Task: estimate the r2SCAN meta-GGA result for wurtzite AlN in which Zn replaces 2.08% of the cations and O replaces 2.08% of the anions (stress-free, one quasi-random Al47ZnN47O cell, single domain) (remark: the same calculation in r2SCAN+rVV10 missed its lab check).
Answer: piezoelectric coefficient d33 4.9 pm/V, piezoelectric coefficient d31 -2.0 pm/V, piezoelectric coefficient d15 -2.5 pm/V and substrate-clamped piezoelectric response d33,f along c 3.82 pm/V